Calculated properties

| Formula | Symmetry | System | Functional | Lattice strain perpendicular to the (11-20) planes [%] |
|---|---|---|---|---|
| 3R-silver indium oxide | - | biaxially strained by -1% in the (11-20) plane | DFT-HSE06 | 0.859 |
| CdHgSTe | P3m1 | +0.5% biaxial strain in the (11-20) plane | DFT-r2SCAN | -0.558 |
| MgCd2Zn3S6 | P3m1 | biaxially strained by +1% in the (11-20) plane | DFT-HSE06 | -0.811 |
| CeZnIn | P6_3/mmc | biaxially strained by +0.75% in the (11-20) plane | DFT-PBEsol | -0.449 |
| AlSiSb | P3m1 | biaxially strained by -3% in the (11-20) plane | DFT-r2SCAN | 2.063 |
| IrO3 (iridium trioxide) | R-3c | biaxially strained by -1% in the (11-20) plane | DFT-r2SCAN | 0.445 |
| Hf3Zr3GeSi2 | P-62m | +0.5% biaxial strain in the (11-20) plane | DFT-r2SCAN | -0.380 |
| Sr3RuFe2O9 | P-3m1 | biaxially strained by -1% in the (11-20) plane | DFT-r2SCAN | 0.589 |
| Co2Al3 | P-3m1 | biaxially strained by -1% in the (11-20) plane | DFT-r2SCAN | 0.656 |
| Mg5HgS4Se2 | P3m1 | -1.5% biaxial strain in the (11-20) plane | DFT-HSE06 | 1.633 |
| In2CoNiSn2 | R3m | biaxially strained by +1.6% in the (11-20) plane | DFT-r2SCAN | -1.449 |
| Au5Sn | R32 | -3% biaxial strain in the (11-20) plane | DFT-r2SCAN | 5.518 |
| delafossite ScCuO2 | R-3m | biaxially strained by +3% in the (11-20) plane | DFT-HSE06 | -1.940 |
| Pb5MgSe3Te3 | P3m1 | biaxially strained by -4.5% in the (11-20) plane | DFT-HSE06 | 4.396 |
| W2Ir3Co3 | P-6m2 | biaxially strained by -1.5% in the (11-20) plane | DFT-PBEsol | 1.174 |
| BaCd2P2 | P-3m1 | -1.5% biaxial strain in the (11-20) plane | DFT-r2SCAN | 0.906 |